Simulation summary

freestanding (001)-oriented ZrO<sub>2</sub> thin film 6 cation layers thick, cut from the ferroelectric orthorhombic Pca2_1 phase, polar axis: c, cell: 1×2 (53 Å²), adsorbates per cell: 2 OH⁻ on the positive face and 2 H⁺ on the negative, doping per cell: 1 Hf_Zr, dopant position: outermost cation layer of the negative face
functional: one-shot HSE06 on r2SCAN+rVV10 orbitals and geometries
remark: the same calculation in r2SCAN+rVV10 missed its lab check
segregation energy from the film's middle (negative if favorable): 0.021 eV per Hf